Calculated properties

Within DFT-r2SCAN, rhombohedral Cr1 Lu3 Mg2 S8 (R3̄m) is found to have an electron mass m* in the basal (ab) plane of 1.2 m0 and a c-axis electron effective mass of 2.3 m0. orthorhombic F8 Li4 Zr1 (Pnma) was studied in DFT-r2SCAN, where its effective mass of electrons along the crystallographic a axis equals 4.6 m0, its c-axis electron effective mass equals 7.4 m0 and its effective electron mass in the b direction equals 19 m0. monoclinic Bi1 Br8 K1 Sn2 (P2/m) was studied in r2SCAN+rVV10, where its effective electron mass m*e (∥ [101]) equals 0.18 m0, its electron effective mass me* at 3° to [101̄] equals 3.3 m0 and its effective electron mass in the b direction equals 3.3 m0. Within r2SCAN+rVV10, monoclinic Cl4 O1 Rb1 Ta1 (C2) is found to have an electron effective mass at 9° from the c axis of 0.90 m0, an effective electron mass in the b direction of 4.0 m0 and an electron effective mass m* along a direction tilted 9° from the reciprocal axis a* of 6.4 m0. triclinic C₇H₆N₆O₆ (P1̄) was studied in r2SCAN+rVV10, where its electron effective mass along a direction 9° from [100] equals 4.8 m0 and its electron effective mass at 14° from the c axis equals 11 m0. orthorhombic Ba1 F5 Sc1 (Immm) was studied in DFT-r2SCAN, where its effective mass of electrons along the crystallographic a axis equals 1.6 m0 and its effective electron mass in the b direction equals 12 m0. monoclinic O24 Pb8 Ti3 Zr5 (Pm) was studied in DFT-r2SCAN, where its effective mass of electrons along the crystallographic a axis equals 2.3 m0 and its effective electron mass in the b direction equals 3.1 m0. tetragonal F2 Fe2 O1 S2 Sr2 (I4/mmm) was studied in DFT-r2SCAN, where its electron mass m* in the basal (ab) plane equals 22 m0. monoclinic C₁₃H₁₅BrO₃ (P2₁) was studied in r2SCAN+rVV10, where its effective electron mass in the b direction equals 1.5 m0. Within DFT-r2SCAN, monoclinic Na3 Pm2 Pr1 S6 (C2/m) is found to have an effective electron mass in the b direction of 0.50 m0, an effective mass of electrons along the crystallographic a axis of 0.50 m0 and an electron effective mass perpendicular to the ab plane of 0.68 m0. MgNb4VO12 (P1) was studied in r2SCAN+U, where its electron effective mass me* at 10° to [11̄0] equals 1.6 m0, its electron effective mass at 12° from the normal to the ab plane equals 2.7 m0 and its electron effective mass me* at 7° to [110] equals 6.3 m0. monoclinic Mo2 Na1 O8 V1 (C2/m) was studied in r2SCAN+U, where its effective electron mass in the b direction equals 2.9 m0, its effective mass of electrons along the crystallographic a axis equals 5.2 m0 and its electron effective mass perpendicular to the ab plane equals 47 m0.